Simulation summary

transition-state theory on HSE06-D3(BJ)//r2SCAN+rVV10 gives the reaction [C3H4F3S]* + Hf(NMe2)4 → NMe2* + [C3H4F3S]Hf(NMe2)3 (Hf(NMe2)4 = tetrakis(dimethylamido)hafnium) at a full inhibitor layer of CF3C2H4SH (bound by CF3C2H4SH + OH* → C3H4SF3* + H2O; 3.3 per nm²) on non-crystalline HfO2 with 6.7 surface OH groups per square nanometer (1.19 nm² cell, gas at 10 Pa) (remark: not checked against measurements; from a constrained structure, not a true saddle; one patch of a glass that a learned potential made; with estimated vibrations) a log10(r_net / s⁻¹) per site at 150 °C, competing reactions neglected of -22.8, a log10(r_net / s⁻¹) per site at 250 °C, competing reactions neglected of -20.0 and a log10(r_net / s⁻¹) per site at 350 °C, competing reactions neglected of -18.0.

transition-state theory on optB88-vdW//r2SCAN+rVV10 gives the reaction Mo(CO)6 → Mo(CO)5* + CO* at a full inhibitor layer of (dimethylamino)dimethyl(octyl)silane (bound by SiMe2(nOct)(NMe2) → SiC12H28N* + ½ H2; 1.1 per nm²) on bare TiN(100) (1.78 nm² cell, gas at 10 Pa) (remark: not checked against measurements; from a constrained structure, not a true saddle; its electronic state is in doubt; with estimated vibrations) a log10 k_r (reverse reaction, k_r in s⁻¹) at 250 °C of 12.8.

transition-state theory on ωB97M-V//r2SCAN+rVV10 predicts that dicarbonyl(cyclopentadienyl)(ethyl)ruthenium adsorbed on a full inhibitor layer of acetic acid (bound by AcOH + OH* → C2H3O2* + H2O; 3.4 per nm²), less one molecule per cell, on amorphous SiO2 with 4.1 OH per nm² (1.45 nm² cell) (remark: not checked against measurements; one patch of a glass that a learned potential made; the slab has a lower form; with estimated vibrations) has an Arrhenius activation energy of molecular desorption at 250 °C of 0.69 eV, a common logarithm of k_des in s⁻¹ for the molecularly adsorbed species leaving intact at 150 °C of 9.7, a common logarithm of k_des in s⁻¹ for the molecularly adsorbed species leaving intact at 250 °C of 11.3 and a common logarithm of k_des in s⁻¹ for the molecularly adsorbed species leaving intact at 350 °C of 12.4.

transition-state theory on optB88-vdW//r2SCAN+rVV10 predicts that HfCl4 adsorbed on a full inhibitor layer of imidazole (bound by imidazole → C3H3N2* + ½ H2; 6.1 per nm²) on bare W(110) surface (1.48 nm² cell, gas at 10 Pa) (remark: not checked against measurements; with estimated vibrations) has a lg θ_eq for molecular adsorption at 250 °C, with no reactions considered of -3.9.